When NaGeCl3 in R-3, rhombohedral is calculated with G0W0 from r²SCAN, before the exciton, the one-shot GW bandgap before subtracting the exciton binding energy is 5.99 eV.
We ran G0W0 from r²SCAN, before the exciton on Cs2SiH2Br4 in P4/mmm, tetragonal and found that its one-shot GW bandgap before subtracting the exciton binding energy is 5.86 eV.
When gamma-Li3PS4 is calculated with G0W0 from r²SCAN, before the exciton, the one-shot GW bandgap before subtracting the exciton binding energy is 4.96 eV.
We ran G0W0 from r²SCAN, before the exciton on Cs2ScBr5 in Cmcm and found that its one-shot GW bandgap before subtracting the exciton binding energy is 5.91 eV.
When Cs2ThCl6 in P-3m1 is calculated with G0W0 from r²SCAN, before the exciton, the one-shot GW bandgap before subtracting the exciton binding energy is 7.91 eV.
When K2CaSnO4 in C2/m is calculated with G0W0 from r²SCAN, before the exciton, the one-shot GW bandgap before subtracting the exciton binding energy is 4.69 eV.
When calcite-type GaBO3 is calculated with G0W0 from r²SCAN, before the exciton, the one-shot GW bandgap before subtracting the exciton binding energy is 7.27 eV.
When LuYAl2O6 in P21/m is calculated with G0W0 from r²SCAN, before the exciton, the one-shot GW bandgap before subtracting the exciton binding energy is 8.69 eV.
We ran G0W0 from r²SCAN, before the exciton on karrooite (MgTi2O5) in Cmcm and found that its one-shot GW bandgap before subtracting the exciton binding energy is 4.92 eV.
We ran G0W0 from r²SCAN, before the exciton on CsB3O5 in Cc and found that its one-shot GW bandgap before subtracting the exciton binding energy is 8.49 eV.
We ran G0W0 from r²SCAN, before the exciton on Tl4TeO5 in P-1, triclinic and found that its one-shot GW bandgap before subtracting the exciton binding energy is 2.74 eV.
We ran G0W0 from r²SCAN, before the exciton on BaBi2O6 in P-31m, trigonal and found that its one-shot GW bandgap before subtracting the exciton binding energy is 3.18 eV.
We ran G0W0 from r²SCAN, before the exciton on K2MgGeS4 in I-42m, tetragonal and found that its one-shot GW bandgap before subtracting the exciton binding energy is 4.92 eV.
We ran G0W0 from r²SCAN, before the exciton on CsNaSe in P4/nmm, tetragonal and found that its one-shot GW bandgap before subtracting the exciton binding energy is 4.04 eV.
When RbAcS2 in R-3m is calculated with G0W0 from r²SCAN, before the exciton, the one-shot GW bandgap before subtracting the exciton binding energy is 4.49 eV.
When Ga4B6O15 in R3 is calculated with G0W0 from r²SCAN, before the exciton, the one-shot GW bandgap before subtracting the exciton binding energy is 7.88 eV.